## GeTe (R3m), polar rhombohedral structure, in tension along [10-11], other stresses relaxed
DFT-r2SCAN results
lateral strain ε_lat normal to the plane containing the load axis and [-12-10] at 1% longitudinal tensile strain: 0.0 %
lateral strain ε_lat normal to the plane containing the load axis and [-12-10] at 2.5% longitudinal tensile strain: 0.0 %
lateral strain ε_lat normal to the plane containing the load axis and [-12-10] at 5% longitudinal tensile strain: -0.2 %
lateral strain ε_lat normal to the plane containing the load axis and [-12-10] at 7.5% longitudinal tensile strain: -0.3 %
lateral strain ε_lat normal to the plane containing the load axis and [-12-10] at 10% longitudinal tensile strain: -0.5 %
lateral strain ε_lat normal to the plane containing the load axis and [-12-10] at 12.5% longitudinal tensile strain: -0.4 %

## rhombohedral indium gallium zinc oxide (R3m), In-site Ag, ordered configuration, charge state 0, spin S = 2/2, n_def = 1 × 10²⁰ cm⁻³
r2SCAN + T-matrix and Boltzmann transport results
remark: this method missed its lab check; leaves out scattering by the defect's spin or reorientation; the change in the bonds probably reaches beyond the atoms calculated; the real, disordered material conducts heat much less well
average inverse relaxation time for phonon-defect scattering at 0.5 THz (mass term only): 5.9e-05 ns⁻¹
average inverse relaxation time for phonon-defect scattering at 1 THz (mass term only): 0.00095 ns⁻¹
average inverse relaxation time for phonon-defect scattering at 1.5 THz (mass term only): 0.0053 ns⁻¹
average inverse relaxation time for phonon-defect scattering at 2 THz (mass term only): 0.016 ns⁻¹
average inverse relaxation time for phonon-defect scattering at 3 THz (mass term only): 2.1 ns⁻¹
average inverse relaxation time for phonon-defect scattering at 4 THz (mass term only): 0.43 ns⁻¹

## rutile tin dioxide, Sn-site Mo, charge +1, spin 1/2, about D2h symmetry, nucleus: Sn with 6 O at 2.05 to 2.10 Å, 3.21 Å from the atom with the most spin, mean of 2 alike
DD-PBE0 on HSE06 geometries results
spin density integrated over the atom's Voronoi cell: 0.018 electrons

## fluorinated β-Ga2O3(010), with 11.6 F per nm², ligand transfer F* + SiCl2(CH3)2 → Cl* + SiFCl(CH3)2, which hands Cl to a top Ga atom (originally bonded to 3 F and 2 O), 1.37 nm² cell
r2SCAN+rVV10 results
remark: the ligand ends on another atom; the surface is metastable, as it has a lower form
ΔZPE of reaction (separated reactants → separated products): 0.01 eV

## monoclinic hafnium oxide, Hf-site Nb paired with a native O interstitial, charge -2, spin 1/2, about C1 symmetry, nucleus: Hf with 7 O at 2.03 to 2.33 Å, 3.41 Å from the atom with the most spin
r2SCAN on HSE06 geometries results
spin density integrated over the atom's Voronoi cell: 0.004 electrons

## clean TiN(100) surface, ordered monolayer of the amine C4H11N (R-NH2 → RNH2*, R = butyl), 3.2 molecules/nm², 2 per cell
r2SCAN+rVV10 on rev-vdW-DF2 geometries results
remark: this kind of calculation missed its lab check; such changes were mostly too negative
coating-induced work function change: -1.42 eV

## aqueous Ge(OH)F2-SiH3 + OH⁻ reaction (Ge–Si cleavage, SiGe cluster model), associative attack at 1 molar etchant, with 3 more water molecules included explicitly
ωB97M-V/SMD//B3LYP-D4 results
remark: this method missed its lab check
electronic energy of the pre-reaction complex with respect to the separated reactants: -81.2 kJ/mol
electronic energy change from the isolated reactants to the first TS (germanium–oxygen bond formation and hydrogen transfer): -61.1 kJ/mol
ΔEel(separated reactants → intermediate adduct): -134.5 kJ/mol
E_elec(TS2, Ge–Si breaking and H transfer) − E_elec(separated reactants): 28.7 kJ/mol
ΔE_elec of the product complex vs. separated reactants: -156.3 kJ/mol

## the reaction Ru(acac)3* → Ru(CH3C(O)CHC(CH2)O)(acac)2* + H* on Ru(10-15) precovered with 5.9 NH per nm², 1.69 nm² cell, acac: acetylacetonate
harmonic transition-state theory on RPBE//rev-vdW-DF2 results
remark: the layer rearranges into a higher form than its reference, and a lower one may exist; the search may have missed a lower arrangement of the layer; may be too fast, as any rise to the separated fragments isn't counted
log10 of the reactive sticking coefficient at 300 °C, neglecting site blocking by the layer: -37.1

## Zn5 cluster on Cu(111), prior to any reaction with the substrate
RPBE results
remark: the same calculation in r2SCAN+rVV10 missed its lab check; a larger cell may hold a lower, longer shape
heaped or upright minus flat-lying energy difference: 0.07 eV

## bond-breaking step that turns adsorbed CHC(C)N into adsorbed CHCC plus nitrogen adatom on Co/Si-terminated CoSi2(110)
harmonic transition-state theory on optB88-vdW//rev-vdW-DF2 results
remark: the same calculation in rev-vdW-DF2 missed its lab check on barriers
log10(k1/s⁻¹), forward step, T = 200 °C: 0.2
log10(k1/s⁻¹), forward step, T = 300 °C: 2.6
log10(k1/s⁻¹), forward step, T = 400 °C: 4.2
log10 kb (s⁻¹ per site, unit coverages) at 300 °C: 8.3

## amorphous GaZnO_x (Ga/Zn = 2/1), O atom (neighbours Ga at 1.84 Å (which has 5 O), Ga at 1.89 Å (5 O), Zn at 1.94 Å (5 O)), sample 5, generated by quenching, no defect introduced, smeared by 1 eV, energy axis anchored to the peak position measured for ZnO
r2SCAN with half a core hole results
remark: such values missed their lab check; a learned potential made the glass
rising-edge energy at 0.25 Mb in the O K-edge absorption spectrum: 532.70 eV
centroid energy of the O K-edge absorption spectrum between 528 and 548 eV: 539.21 eV
O K-edge XANES peak energy (peak 1 of 3): 534.9 eV
hν at the 2nd of 3 O K-edge absorption maxima: 538.3 eV
O K-edge photoabsorption peak location (no. 3 of 3): 543.0 eV

## amorphous Al2O3 on bixbyite In2O3(001), In atom (bonded to 5 O at 2.08 to 2.26 Å; 2.7 Å from the defect's centre; 0.8 Å into the bixbyite In2O3 from the interface) at an O vacancy with added F (charge +1; 1.4 Å into the amorphous Al2O3 from the interface) in a stack
HSE06 ΔSCF results
remark: atoms' shifts narrowly missed their lab check; one small model of the interface
In 3d chemical shift relative to the same atom in the absence of the defect: 0.68 eV

## α-quartz SiO2 (P3221), interstitial Ir, charge +2, spin 1/2, about C1 symmetry, nucleus: O with 2 Si at 1.68 to 1.69 Å and 1 Ir at 2.07 Å, 2.07 Å from the atom with the most spin
DD-PBE0 on HSE06 geometries results
¹⁷O A_iso: -3.64 MHz
anisotropic ¹⁷O hyperfine coupling constant b (A∥ = a + 2b): -1.24 MHz
¹⁷O quadrupole coupling constant: 6.38 MHz
spin density integrated over the atom's Voronoi cell: 0.002 electrons

## Si DB backed by three O atoms near the Si(001)/SiO2 interface, 3.1 Å into the amorphous SiO2 from interface 1, total charge 0, reaction: Si-H → bare Si + H on a nearby anion
HSE06 + transition-state theory with a kT/h prefactor results
remark: one path at one site in one model; this method missed its lab check
log10 of the ZPE-corrected forward rate constant in s⁻¹ at 125 °C: -31.3
log10 of the ZPE-corrected forward rate constant in s⁻¹ at 400 °C: -13.0
base-10 logarithm of the reverse rate constant (s⁻¹) including zero-point energy at 125 °C: 0.7
base-10 logarithm of the reverse rate constant (s⁻¹) including zero-point energy at 400 °C: 5.9

## a-InGaZnO (In:Ga:Zn = 3:2:1), O atom (bonded to 4 In; 3.77 Å from the defect) at interstitial H (charge -1; as H on metal; nearest metals In at 1.8 Å, In at 2.2 Å, Ga at 3.0 Å, Zn at 3.6 Å and In at 3.7 Å)
HSE06 on r2SCAN geometries results
remark: such values missed their lab check; a learned potential made the glass; usually not the lowest form at this charge; includes a lasting rearrangement of the glass
C_Q (e²qQ/h) of ¹⁷O: -2.10 MHz

## amorphous Hf0.5Zr0.5O2/amorphous SiO2 heterostructure, O vacancy (charge +2; 3.1 Å into the amorphous SiO2 from the interface; nearest its centre are O at 1.2 Å, O at 1.7 Å and Si at 2.0 Å) in a stack
PBEsol on HSE06 geometries results
remark: atoms' shifts narrowly missed their lab check; one small model of the interface; includes a wider rearrangement of the stack
defect-induced O 1s core-level binding-energy shift without final-state effects, for an individual atom 1.2 Å from the defect centre: 0.45 eV
defect-induced O 1s core-level binding-energy shift without final-state effects, for an individual atom 1.7 Å from the defect centre: 2.04 eV
defect-induced Si 2p core-level binding-energy shift without final-state effects, for an individual atom 2.0 Å from the defect centre: 1.91 eV
defect-induced Si 2p core-level binding-energy shift without final-state effects, for an individual atom 2.1 Å from the defect centre: 0.39 eV
defect-induced O 1s core-level binding-energy shift without final-state effects, for an individual atom 2.6 Å from the defect centre: 0.37 eV
defect-induced Si 2p core-level binding-energy shift without final-state effects, for an individual atom 2.7 Å from the defect centre: 0.46 eV

## AlN(0001) with OH and H2O coadsorbed in a 3:1 ratio and occupying all top-layer Al sites, band of the Al-O stretch of OH bonded to Al (mixed with the motion of the slab's own bonds; the lower in wavenumber of 2 such; 8 modes per cell), in-plane cell area of 1.0 nm²
r2SCAN+rVV10 results
remark: not checked against measurements; the slab has an unscreened polarization field; noisy force constants
integrated IR absorption intensity per cell, polarised along the surface normal: 7.4 km/mol

## amorphous GaZnO_x (Ga/Zn = 1/1), O atom (bonded to 1 Ga and 2 Zn; 2.89 Å from the defect) at interstitial H (charge -1; as H on metal; nearest metals Zn at 1.6 Å, Zn at 1.6 Å, Ga at 2.7 Å, Ga at 3.0 Å and Ga at 3.4 Å)
DFT-r2SCAN results
remark: not checked against measurements; a learned potential made the glass; usually not the lowest form at this charge; includes a lasting rearrangement of the glass; without the cell's charged background, about 0.2 eV higher per unit of positive charge; with the core hole its sign may differ
initial-state O 1s core-level shift (CLS) from the mean O binding energy in the defect-free film: -0.36 eV
initial-state O 1s core-level binding energy shift relative to the same atom in the defect-free structure: -0.06 eV

## Rh/Au(100) (single adatom)
transition-state theory on r2SCAN+rVV10 results
remark: this method missed its lab check on barriers; the adatom is metastable, as it's lower once it enters or rearranges the surface; functionals disagree on its spin; the prefactor is assumed, and may be tenfold off
rate constant kex(25 °C) per path for exchange with a surface atom: 5.4e+07 s⁻¹
rate constant kex(100 °C) per path for exchange with a surface atom: 5e+08 s⁻¹
rate constant kex(250 °C) per path for exchange with a surface atom: 6.4e+09 s⁻¹
rate constant kex(400 °C) per path for exchange with a surface atom: 2.6e+10 s⁻¹

## gas-phase dissociation Si(OMe)3(Me-amd) → Si(OMe)3 + Me-amd, Me-amd: N,N'-dimethylacetamidinato
B2GP-PLYP-D3(BJ)//ωB97X-D3(BJ) results
remark: not checked against measurements
bond strength (BDE, 0 K): 4.50 eV

## tin interstitial in amorphous Pd80Si20, relaxation started from the biggest holes in the network, averaged over sites
DFT-r2SCAN results
remark: not checked against measurements; a learned potential made the glass
E_sol (ref. bulk Sn): -0.62 eV
E_sol(TS) of the lowest-barrier hop, ref. bulk Sn: 0.37 eV

## 2H-MoS2:Sb (P63/mmc, 6.25% S-site substitution, [Sb] = 2.3×10²¹ cm⁻³), layered crystal in bulk form, neutral dopant superlattice, r2SCAN+rVV10 cell parameters of the undoped host, SOC excluded
r2SCAN on r2SCAN+rVV10 geometries results
remark: not checked against measurements; its carriers are neither clearly free nor bound
percentage contribution of antimony to the conduction band minimum (CBM): 3.4 %
difference in conduction band edge energy between spin channels (minority minus majority): 0.027 eV

## (Mg, Ti)-codoped w-Al0.67Sc0.33N with Mg on 4.17% and Ti on 4.17% of cation sites, no applied stress, one quasirandom Al28Sc16Ti2Mg2N48 supercell, lowest-energy route found for polarity inversion of 48 f.u., path unconstrained
DFT-PBEsol results
remark: not checked against measurements
ΔEsw (switching barrier): 21.6 meV per formula unit

## amorphous Al2O3 with 7.2 OH per nm², Si atom (in a molecule with no bond to the surface; bonded to 3 H and N) of intact adsorbed SiH3(NiPr2), coverage 0.90 per nm²
HSE06 ΔSCF on r2SCAN+rVV10 geometries results
remark: not checked against measurements; one small patch, and a learned potential made the glass; the surface is metastable, as it has a lower form
Si 2p3/2 core-level shift with respect to gaseous SiH3(NiPr2) (its Si bound to 3 H and N): -0.24 eV

## bond scission of adsorbed CHCHCHCHCC that gives CCHCHCHCC* and H* on rhodium (100)
harmonic transition-state theory on r2SCAN+rVV10//rev-vdW-DF2 results
remark: the same calculation in rev-vdW-DF2 missed its lab check on barriers
log10(k1/s⁻¹), forward step, T = 200 °C: 8.5
log10(k1/s⁻¹), forward step, T = 300 °C: 9.4
log10(k1/s⁻¹), forward step, T = 400 °C: 10.0
log10 kb (s⁻¹ per site, unit coverages) at 300 °C: 6.3

## GaF3 (amorphous), ligand transfer F* + SiCl2(CH3)2 → Cl* + SiFCl(CH3)2, which hands Cl to a top Ga atom (originally bonded to 5 F), surface area of 1.39 nm² per cell
r2SCAN+rVV10 results
remark: one site of one small amorphous model
new chlorine–gallium bond length in the product: 2.08 angstrom

## bare monoclinic ZrO2(001), ordered monolayer of the sulfonic acid C8H18O3S (R-SO3H → RSO3* + H*, R = octyl, H* on a surface anion), 2.48 molecules per nm², 2 per cell
rev-vdW-DF2 results
remark: not checked against measurements; the surface may rebuild to a lower form; includes a rearrangement of the surface
ΔE_rxn per molecule (vs uncoated surface + gas, negative if favourable): -3.34 eV
ΔE_rxn per unit area (vs uncoated surface + gas, negative if exothermic): -8.3 eV/nm²

## clean (0001)-oriented surface of La2O3 in the hexagonal phase, reaction LaCl3(NH3)* + NH3(g) → LaCl3(NH3)2* at a top La atom (originally bonded to 6 O), surface area of 1.20 nm² per cell
RPBE//r2SCAN+rVV10 results
remark: not checked against measurements; a state may be metastable
ΔE_uptake of the ligand: 0.18 eV

## the reaction SiF3N(CH3)2* → N(CH3)2* + SiF3* on Si-terminated Mo5Si3(110)
harmonic transition-state theory on RPBE//rev-vdW-DF2 results
remark: DFT didn't follow the whole path
log10 kb (s⁻¹ per site, unit coverages) at 300 °C: 2.9
log10 of the reactive sticking probability at 300 °C: -13.4

## bond scission CH3CH(CH3)OH(a) → CH3C(CH3)OH(a) + H(a) on Mo(110) with an ethylbenzene adlayer of 1.7 molecules/nm², 1.75 nm² cell, PhEt: ethylbenzene
r2SCAN+rVV10//rev-vdW-DF2 results
remark: the same calculation in rev-vdW-DF2 missed its lab check on clean surfaces' barriers; the search may have missed a lower arrangement of the layer
intrinsic activation energy of the surface step, from the adsorbed reactant: 1.05 eV

## bare anatase TiO2(101), reaction MoO2Cl2 → MoO2Cl* + Cl* (dissociative adsorption), 1.16 nm² cell
transition-state theory on HSE06-D3(BJ)//r2SCAN+rVV10 results
remark: r2SCAN+rVV10 missed its lab check on barriers; a lower path may exist
lg(k/s⁻¹), adsorbed state → TS, at 100 °C: 9.4
lg(k/s⁻¹), adsorbed state → TS, at 200 °C: 10.1
lg(k/s⁻¹), adsorbed state → TS, at 300 °C: 10.5
lg(k/s⁻¹), adsorbed state → TS, at 400 °C: 10.8

## aqueous conversion of [Ni(C2H3O2)3(H2O)3]⁻ (octahedral, triplet, ligand bound by 3 carboxyl O) to [Ni(C2H3O2)3(H2O)]⁻ (octahedral, triplet, ligand bound by 5 carboxyl O), balanced by liquid water; ligand, in any protonation state: acetate
r2SCAN-D4/SMD//B3LYP-D4 with no outer waters results
remark: not checked against measurements
standard Gibbs free energy change at 25 °C: -2.6 kJ/mol